Computed values

With transition-state theory on rev-vdW-DF2//r2SCAN+rVV10, we obtain for the reaction O-H* + MoCl5 → O-MoCl4* + HCl at a full inhibitor layer of bis(dimethylamino)dimethylsilane (bound by SiMe2(NMe2)2 + H* → SiC4H12N* + C2H7N; 1.7 per nm²), less one molecule per cell, on a-HfO₂ slab with 6.7 surface OH per nm² (1.19 nm² slab cell, gas phase at 10 Pa) (remark: not checked against measurements; an unconfirmed saddle; one patch of a glass that a learned potential made; with estimated vibrations) a log10 of the reverse rate constant in s⁻¹ (400 °C) of 10.2 and a log10 of the reaction probability per collision (400 °C) of 0.0. Calculations on the reaction [C5H9O2]* + Mo(CO)6 → [C5H9O2]Mo(CO)5* + CO at a full inhibitor layer of pivalic acid (bound by tBuCOOH → C5H9O2* + ½ H2; 3.9 per nm²) on clean (100)-oriented TiN surface (surface cell area 1.78 nm²) with rev-vdW-DF2//r2SCAN+rVV10 (remark: not checked against measurements; from a constrained structure, not a true saddle; the reference layer relaxed to a lower form) yield a transition-state energy (relative to the separated reactants) of 5.47 eV.